We ran r²SCAN on the (001) surface plane of Co$_2$O(PO$_4$) (I4$_1$/amd, #141) and found that its electron work function is 5.43 eV.
We ran r²SCAN+D4 on the (11$\bar{2}$0) surface plane of BiZr$_4$Te$_3$ (bismuth zirconium telluride) (P$\bar{6}$m2, #187) and found that its electron work function is 3.86 eV.
When the (11$\bar{2}$3) surface plane of Sc-Rh-Zn compound Sc$_3$Rh$_4$Zn (R$\bar{3}$m, #166) is calculated with r²SCAN, the electron work function is 3.79 eV.
We ran r²SCAN+rVV10 on the (110) surface plane of ZrB$_{12}$ (zirconium dodecaboride) (Fm$\bar{3}$m, #225) and found that its electron work function is 4.08 eV.
When the (010) surface plane of Sr-Ni-Ga compound Sr$_2$Ni$_9$Ga (Cmmm, #65) is calculated with r²SCAN, the electron work function is 2.76 eV.
When the (20-1) surface of Ti3VMo (C2/m) is calculated with r²SCAN, the electron work function is 4.24 eV.
When the (11$\bar{3}$) surface plane of Sc$_2$Ta$_3$Ge$_4$ (scandium tantalum germanide) (P2$_1$/c, #14) is calculated with r²SCAN, the electron work function is 3.63 eV.
When the (131) surface plane of BaGaN (barium gallium nitride) (Cmcm, #63) is calculated with r²SCAN, the electron work function is 3.90 eV.
When monoclinic PdBi$_2$(401) surface is calculated with r²SCAN, the electron work function is 4.11 eV.
When the (101) surface plane of Hf$_3$Pd$_4$As$_4$ (hafnium palladium arsenide) (Immm, #71) is calculated with r²SCAN, the electron work function is 5.09 eV.
When the (100) surface plane of SrRu$_2$B$_2$ (strontium ruthenium boride) (Fddd, #70) is calculated with r²SCAN, the electron work function is 3.20 eV.
When the (111) surface of Nb3Sb (Pm-3n) is calculated with GGA-PBEsol, the electron work function is 3.86 eV.
We ran GGA-PBEsol on the (031) surface plane of ScO (scandium(II) oxide) (Pmmn, #59) and found that its electron work function is 3.31 eV.
We ran GGA-PBEsol on Ti$_4$Ge$_3$Si(100) surface (P2$_1$/m, #11) and found that its electron work function is 4.09 eV.
When the (10-2) surface of Ti4Cu2In5 (P2/m) is calculated with r²SCAN, the electron work function is 4.35 eV.
When the (112) surface plane of Hf$_2$Ge (hafnium germanide) (I4/mcm, #140) is calculated with r²SCAN, the electron work function is 3.67 eV.
When the (110) surface plane of WMoSi$_4$ (tungsten molybdenum silicide) (P4/mmm, #123) is calculated with r²SCAN, the electron work function is 4.17 eV.
When the (001) surface plane of AlGe (aluminum germanide) (P$\bar{1}$, #2) is calculated with r²SCAN, the electron work function is 4.13 eV.
When the (201) surface plane of Li-Ag-Cd compound LiAg$_5$Cd$_4$ (P$\bar{1}$, #2) is calculated with r²SCAN, the electron work function is 4.26 eV.
We ran r²SCAN+rVV10 on the (111) surface of YPd3S4 (Pm-3n) and found that its electron work function is 4.73 eV.
We ran r²SCAN on Sc$_3$Te$_2$S$_2$(001) surface (C2/m, #12) and found that its electron work function is 4.44 eV.
We ran r²SCAN on MnP-type vanadium monoarsenide(210) surface and found that its electron work function is 4.57 eV.
We ran r²SCAN on antiperovskite manganese copper nitride(111) surface and found that its electron work function is 4.64 eV.
When the (118) surface of HfIr2 (I41/amd) is calculated with r²SCAN, the electron work function is 4.59 eV.